Computed values

rock salt PbSe in Fm-3m (-1.2% equibiaxial strain in (110)) was studied in DFT-PBEsol, where its lowest optical phonon at the zone centre (negative if imaginary) equals 50.82 cm⁻¹.

Within hybrid DFT (HSE06), YScAl6 in P-6m2 (remark: doubtful: it includes the strain energy of another functional's geometry) is found to have a formation energy of -0.46 eV per atom.